First-principles data

non-centrosymmetric orthorhombic Pca21 HfO2 co-substituted with N on 1.56% of the anion positions and F on 1.56% of the anion positions, Hf32O62NF cell relaxed to zero stress, spatially uniform P reversal passing through the tetragonal configuration / DFT (r2SCAN) (remark: the same calculation in r2SCAN+rVV10 missed its lab check; real films switch at far lower fields) / intrinsic coercive field from max. dE/dP along the path, forward switching 19.4 MV/cm / intrinsic Ec from the steepest slope of the path (backward) 17.7 MV/cm